Computed values

r²SCAN+U run on MnSi2B2O8 (P-31c) finished: volume per atom = 10.0 Å³/atom
r²SCAN run on Mn3CoGe(201) slab (P213) finished: surface energy σ = 1.72 J m-2
r²SCAN run on VMn4B3 (I4/mcm) finished: net magnetization = 0.82 μB/atom
r²SCAN+U run on Y15Fe4ScTa4O40 (Pm) finished: E_form = -3.47 eV per atom
r²SCAN+rVV10 run on W3Se5S5 (P1) finished: volume per atom = 22.8 Å³/atom
r²SCAN run on Mn3GaSiTe6 (P31c) finished: modulus of rigidity = 18 GPa, tensile modulus = 47 GPa
rev-vdW-DF2 run on YSbS3 (Pnma) finished: mass density = 4.49 g/cc, energy relative to competing phases = 21 meV per atom
r²SCAN+rVV10 run on S4O4 (Immm) finished: net magnetization = 0.00 μB/atom